- hydroxylated α-cristobalite SiO2(101) with 4.9 single silanols per nm², reaction O-H* + TaCl5 → O-TaCl4* + HCl (first ligand exchange), lateral cell area of 1.63 nm²: transition-state theory on RPBE//r2SCAN+rVV10 (remark: r2SCAN+rVV10 missed its lab check on barriers; the products lie above the transition state) base-10 logarithm of the per-site rate (s⁻¹, per free site) of barrier crossing from the gas at 1 Torr and 200 °C -9.2, base-10 logarithm of the per-site rate (s⁻¹, per free site) of barrier crossing from the gas at 1 Torr and 300 °C -7.7, base-10 logarithm of the per-site rate (s⁻¹, per free site) of barrier crossing from the gas at 1 Torr and 400 °C -6.6
- mono-H-terminated Si(111), one H per top-layer Si, etch step (*Si)SiHF2 + HF(g) → *SiH + SiHF3(g) (HF breaking the last Si-Si back bond), A = 1.15 nm² per surface cell: transition-state theory on r2SCAN+rVV10 (remark: this method missed its lab check on barriers) log10 of the rate per empty site in s⁻¹ for gas-phase reactant at 1 Torr crossing the barrier at 25 °C -14.1, log10 of the rate per empty site in s⁻¹ for gas-phase reactant at 1 Torr crossing the barrier at 250 °C -7.0, log10 of the rate per empty site in s⁻¹ for gas-phase reactant at 1 Torr crossing the barrier at 600 °C -3.1, log10 of the rate constant (s⁻¹) from the adsorbed state at 25 °C -9.1, log10 of the rate constant (s⁻¹) from the adsorbed state at 250 °C -0.3
- otherwise H-covered Si(001)-2×1, reaction SnH4(g) → SnH3* + H* (dissociative adsorption; SnH3 goes to the Ge atom and H to the Si atom) at the two atoms of one dimer (bare Si and bare Ge), 2.36 nm² cell: transition-state theory on r2SCAN+rVV10 (remark: this method missed its lab check on barriers) base-10 logarithm of the per-site rate (s⁻¹, per free site) of barrier crossing from the gas at 1 Torr and 1000 °C 4.4, log10 of the rate constant in s⁻¹ from the adsorbed state at 400 °C 11.9, log10 of the rate constant in s⁻¹ from the adsorbed state at 600 °C 12.0, log10 of the rate constant in s⁻¹ from the adsorbed state at 800 °C 12.1, log10 of the rate constant in s⁻¹ from the adsorbed state at 1000 °C 12.1
- (000-1)-oriented 4H-SiC in which every outermost carbon atom carries one hydrogen atom, etch step (*Si)3CH + H2O(g) → (*Si)3C(OH) + H2(g) (H2O replacing H), 0.98 nm² slab model: transition-state theory on HSE06-D3(BJ)//r2SCAN+rVV10 (remark: r2SCAN+rVV10 missed its lab check on barriers; a lower path may exist; on the hexagonally stacked one of this polytype's two terraces) log10 reaction rate (s⁻¹ per free site, from gas, 1 Torr, 25 °C) -71.2, log10 reaction rate (s⁻¹ per free site, from gas, 1 Torr, 250 °C) -39.4, log10 reaction rate (s⁻¹ per free site, from gas, 1 Torr, 600 °C) -22.3, log10 of the rate constant in s⁻¹ for reaction from the adsorbed state at 25 °C -65.2
- otherwise Cl-saturated Ge(001)(2×1), reaction SiHCl3(g) → SiHCl2* + Cl* (dissociative adsorption) at the two atoms of one dimer (bare Ge and bare Ge), lateral cell area of 2.56 nm²: transition-state theory on r2SCAN+rVV10 (remark: this method missed its lab check on barriers) base-10 logarithm of the per-site rate (s⁻¹, per free site) of barrier crossing from the gas at 1 Torr and 300 °C -0.1, base-10 logarithm of the per-site rate (s⁻¹, per free site) of barrier crossing from the gas at 1 Torr and 400 °C 0.0, base-10 logarithm of the per-site rate (s⁻¹, per free site) of barrier crossing from the gas at 1 Torr and 500 °C 0.2, log10 of the rate constant in s⁻¹ from the adsorbed state at 300 °C 5.8, log10 of the rate constant in s⁻¹ from the adsorbed state at 400 °C 6.7, log10 of the rate constant in s⁻¹ from the adsorbed state at 500 °C 7.4
- β-Si3N4(0001) with 6.0 Cl and 6.0 NH per nm², etch step (*N)2(*NH)SiCl + HF(g) → (*N)2(*NH)SiF + HCl(g) (HF replacing Cl), 1.50 nm² cell: transition-state theory on rev-vdW-DF2//r2SCAN+rVV10 (remark: r2SCAN+rVV10 missed its lab check on barriers) log10 reaction rate (s⁻¹ per free site, from gas, 1 Torr, 25 °C) -20.5, log10 reaction rate (s⁻¹ per free site, from gas, 1 Torr, 250 °C) -10.6, log10 reaction rate (s⁻¹ per free site, from gas, 1 Torr, 600 °C) -5.3, log10 of the rate constant in s⁻¹ for reaction from the adsorbed state at 25 °C -14.2